When gaseous Rh(CO)(PH3) (name: carbonyl(phosphine)rhodium) is calculated with ωB97M-V//ωB97X-D3(BJ) (remark: not checked against measurements; a ground state's spin is unsure), the adiabatic ionization energy (AIE) is 7.07 eV.
We ran PBE0-D3(BJ)//ωB97X-D3(BJ) on gaseous GaMe2(NH2) (name: amidodimethylgallium) (remark: not checked against measurements) and found that its adiabatic ionization energy (AIE) is 8.44 eV.
We ran r2SCAN-D4//ωB97X-D3(BJ) on gaseous Os(OH) (name: hydroxoosmium) (remark: not checked against measurements) and found that its adiabatic ionization energy (AIE) is 8.37 eV, its vertical electron affinity EA_v is 0.89 eV, its adiabatic electron affinity is 1.06 eV and its E(neutral) − E(anion) at the anion's equilibrium geometry is 1.44 eV.
We ran r2SCAN-D4//ωB97X-D3(BJ) on gaseous toluene and found that its adiabatic ionization energy (AIE) is 8.52 eV.
When gaseous GeF2 (name: difluorogermylene) is calculated with CCSD(T)//ωB97X-D3(BJ) (remark: not checked against measurements), the adiabatic ionization energy (AIE) is 11.59 eV, the vertical electron affinity EA_v is 0.57 eV, the adiabatic electron affinity is 0.71 eV and the E(neutral) − E(anion) at the anion's equilibrium geometry is 0.92 eV.
We ran B2GP-PLYP-D3(BJ)//ωB97X-D3(BJ) on gaseous BMeF2 (name: difluoro(methyl)borane) (remark: a structure keeps a stray imaginary mode) and found that its adiabatic ionization energy (AIE) is 11.72 eV.
When gaseous Se(vinyl) (name: vinylselenium) is calculated with r2SCAN-D4//ωB97X-D3(BJ) (remark: not checked against measurements; a ground state's spin is unsure), the ionization energy (adiabatic, cation rearranged) is 8.49 eV.
We ran ωB97M-V//ωB97X-D3(BJ) on gaseous CH3OC(O)CH2 (remark: not checked against measurements) and found that its ionization energy (adiabatic, cation rearranged) is 8.38 eV.
When gaseous AsH2(OiPr) (name: isopropoxyarsine) is calculated with B2GP-PLYP-D3(BJ)//ωB97X-D3(BJ) (remark: not checked against measurements; the ion is at best metastable), the adiabatic ionization energy (AIE) is 8.82 eV, the adiabatic electron affinity is -0.35 eV and the E(neutral) − E(anion) at the anion's equilibrium geometry is 0.94 eV.
We ran CCSD(T)//ωB97X-D3(BJ) on gaseous Si(O)HMe (name: hydrido(methyl)oxosilicon) (remark: not checked against measurements; the ion is at best metastable) and found that its adiabatic ionization energy (AIE) is 10.04 eV.
When gaseous WO2Et (name: ethyldioxotungsten) is calculated with ωB97M-V//ωB97X-D3(BJ) (remark: not checked against measurements), the adiabatic ionization energy (AIE) is 8.33 eV.
We ran PBE0-D3(BJ)//ωB97X-D3(BJ) on gaseous ZnMe(CH2tBu) (name: methyl(neopentyl)zinc) (remark: not checked against measurements) and found that its adiabatic ionization energy (AIE) is 8.10 eV.